Simulation summary

- NbCrN [P4/nmm], +4.5% shear deformation between [100] and [001]: r²SCAN (remark: without LO-TO splitting) top optical phonon 577 cm⁻¹
- Sn<sub>7</sub>Ge<sub>3</sub>PbSi [P3m1], under an applied pressure of 3 GPa: GGA-PBEsol (remark: without LO-TO splitting) top optical phonon 327 cm⁻¹
- Pb<sub>2</sub>MgSn<sub>3</sub>Se<sub>6</sub> [C2/m]: r2SCAN0 theoretical smallest direct gap 1.603 eV
- BaCaOSe [P6<sub>3</sub>mc]: LC-ωPBE (remark: without LO-TO splitting) top optical phonon 560 cm⁻¹